Computed values

defect chalcopyrite Ga2MnS4 by r2SCAN+rVV10 (remark: without scattering by spins) => lattice thermal conductivity along a at 300 K by the Boltzmann equation in r2SCAN 9.40 W/(m K), lattice thermal conductivity along b at 300 K by the Boltzmann equation in r2SCAN 9.40 W/(m K), lattice thermal conductivity along c at 300 K by the Boltzmann equation in r2SCAN 13.66 W/(m K), mean lattice thermal conductivity with one isotope of each element at 300 K by the Boltzmann equation in r2SCAN 10.94 W/(m K), lattice thermal conductivity in its best direction at 300 K by the Boltzmann equation in r2SCAN 13.66 W/(m K)